Calculated properties

compound  symmetry  system  method  remark  top optical phonon [cm⁻¹]
Ta₆VRu  #139  -  PET-MAD-S 1.6 (machine-learned potential)  without LO-TO splitting  228
rorisite (CaFCl)  #129  -1.2% (001) biaxial strain  DFT-r2SCAN  without LO-TO splitting  356